Calculated properties

| Formula | System | Theory | Remark | H-Ge bond length of the newly formed bond in the product [Å] | P-Si bond length of the newly formed bond in the product [Å] |
|---|---|---|---|---|---|
| otherwise clean Si$_{0.5}$Ge$_{0.5}$(001)-(2×1) coherently strained to Si (−2.0% strain) | reaction PHC(CH3)3* → PC(CH3)3* + H* (decomposition of an adsorbed fragment; the group's H moves to a surface Ge atom that is three or more bonds from its site, and its P atom bonds to a surface Si atom that is two bonds from its site) at the two atoms of one dimer (Si-PHC(CH3)3 and Si-H), 2.36 nm² cell | r2SCAN+rVV10 | one random arrangement of the alloy | 1.54 | 2.38 |